Ca1 Cl2 I2 Rb2 (No. 139) ((001) in-plane biaxial strain of -1%) was studied in DFT (PBEsol), where its lowest zone-center optical phonon frequency (negative if imaginary) equals 30.92 cm-1, its mean electronic dielectric constant ε∞ equals 3.066, its directionally averaged long-wavelength refractive index equals 1.751 and its optical anisotropy Δn (ne − no) equals 0.038. Hf1 Mo1 Sn1 (No. 107) was studied in DFT (PBEsol), where its lowest zone-center optical phonon frequency (negative if imaginary) equals 151.8 cm-1.